Simulation summary

We ran DFT (r2SCAN) on a regular O atom near the interface of amorphous SiO2 on amorphous InGaZnO4 (5.6 Å into the amorphous SiO2 from interface 1, total charge +1, reaction: O-H → H on another O, sought towards the channel's middle) (remark: one path at one site in one model; the products have a lower arrangement; not checked against measurements) and found that its activation energy of the reverse reaction is 0.59 eV and its energy of the final state relative to the initial state is -0.24 eV.
We ran RPBE on an O vacancy near the Si(001)/SiO2 boundary (model no. 2) (1.4 Å into the Si from interface 1, total charge 0, reaction: Si-Si + NH3 → Si-NH2 + H-Si) (remark: one path at one site in one model; the bonds that change differ from those named; may include a change elsewhere in the stack; not checked against measurements) and found that its initial-state energy on the reaction path, measured from the bare neutral site and isolated NH3 is 0.69 eV, its saddle-point energy relative to the neutral site and NH3 at infinite separation is 1.82 eV and its energy of the final state with respect to the neutral site plus free NH3 is 1.08 eV.
When the etch step HF(g) → F (on 3 Y) + H (on 1 O) (HF splitting its H-F bond, starting over Y and O) on fluorinated (111) surface of bixbyite Y2O3 bearing 3.1 bridging fluorine atoms per square nanometer (in-plane cell area of 1.94 nm²) is calculated with HSE06-D3(BJ)//r²SCAN+rVV10 (remark: not checked against measurements), the reaction energy from separated reactants to product is -2.31 eV.
We ran LDA on PBEsol geometries on phosphorus atoms randomly occupying silicon lattice sites in cubic nickel disilicide (Fm-3m) (c = 5.8/100 per lattice site, or 9% relative to Si sites only) and found that its density of states at the Fermi level is 0.32 states/(eV atom).
When the initial uptake of MoO2Cl2 after the inhibitor trichloro(propyl)silane (100 Pa; a layer with a one-molecule gap in each cell wherever it stays) on uncovered Mo(110) vs. NH2/NH-terminated amorphous Si3N4 (4.3 and 4.3 per nm² respectively) (P_prec = 10 Pa) is calculated with transition-state theory on rev-vdW-DF2//r²SCAN+rVV10 (no better than guessing on published processes) (remark: this method missed its lab check on sticking probabilities; first steps on ideal surfaces, not a film's selectivity; one patch of a glass that a learned potential made; the slab has a lower form; this approach missed its lab check on selectivity; uptake on Mo(110) may be too high; uptake on Si3N4 is rough), the log10 of the ratio of the uptake rate on Mo(110) to that on Si3N4 at 250 °C is 10.4.
When the product complex of the gas-phase reaction MoCl5 + SiH(OSiH3)3 → MoHCl4 + SiCl(OSiH3)3 (doublet; second reactant: a molecular model of a hydride; surface modeled: silica) is calculated with ωB97X-D3(BJ), the r_Si–Cl (bond formed during the reaction) is 2.03 Å and the Mayer bond order (MBO) of the Si–Cl bond created during the reaction is 1.20.
When the reaction N-H* + Ru(PhEt)(Et-chd) → N-Ru(Et-chd)(PhEt·H)* (Ru(PhEt)(Et-chd) = (1-ethyl-1,4-cyclohexadiene)(ethylbenzene)ruthenium) at a full inhibitor layer of acetylacetone (enol) (bound by Hacac + NH2* → C5H7O2* + NH3; 3.4 per nm²) on amorphous Si3N4 with 4.3×10¹⁴ cm⁻² NH2 and 4.3×10¹⁴ cm⁻² NH (1.16 nm² periodic slab, gas held at 10 Pa) is calculated with transition-state theory on rev-vdW-DF2//r²SCAN+rVV10 (remark: not checked against measurements; crowded by its periodic images; from a constrained structure, not a true saddle; its edge-sharing tetrahedra may be unusually reactive; one patch of a glass that a learned potential made; the final products' energy is unknown; the slab has a lower form; with estimated vibrations), the log10 of the net rate per site in s⁻¹ at 150 °C, for this reaction in the absence of competing ones is -90.6, the log10 of the net rate per site in s⁻¹ at 250 °C, for this reaction in the absence of competing ones is -73.8 and the log10 of the net rate per site in s⁻¹ at 350 °C, for this reaction in the absence of competing ones is -62.3.
We ran HSE06 (relaxed in HSE06) on substitutional N on the O site in amorphous Ga-Zn-O (Ga:Zn = 1:5) (at an O position whose bonds measured 1.88 and 1.90 Å to Zn and 1.98 Å to Ga before the defect was introduced) (remark: a learned potential made the glass; not checked against measurements, and a related check on crystals missed; the RPA puts such levels lower in energy; one site in one model; includes a lasting rearrangement of the glass) and found that its (-1/+1) charge transition level below the CBM is 0.62 eV.
We ran CCSD(T)//PBE0-D3(BJ) on the gas-phase reaction Pt(allyl)2 → Pt(allyl) + allyl (remark: not checked against measurements; the program warned about an electronic state) and found that its BDE_298 is 399.6 kJ/mol.
We ran ωB97M-V//r²SCAN+rVV10 on the ligand transfer O* + BBr3 → O-BBr2* + Br*, which hands Br to a top Al atom (originally bonded to 3 O) on clean (0001) facet of α-Al2O3 (cell area 1.37 nm²) (remark: not checked against measurements) and found that its ΔE_ads before reaction (negative if bound) is -2.43 eV and its reaction energy from the separated reactants to the product is -3.33 eV.
When the gas-phase abstraction Ru(CH2CHCHCH2)(PhEt) + CH3 → Ru(cyclo[C(CHCH3)CHCHCHCHCH])(CH2CHCHCH2) + CH4 (PhEt: ethylbenzene) is calculated with PBE0-D3(BJ)//ωB97X-D3(BJ) (remark: the same calculation in ωB97M-V missed its lab check on transition metals' reaction enthalpies), the 298 K reaction enthalpy is -68.5 kJ/mol.
When monoclinic (P21/c) ZrO2 with Nd on 12.5% of the cation sites and compensating vacancies on 3.12% of the O sites (stress-free, one quasi-random Zr28Nd4O62 cell) is calculated with r²SCAN+rVV10, the monoclinic angle β is 98.5 deg and the cell volume normalised by the number of cation sites is 36.14 Å³.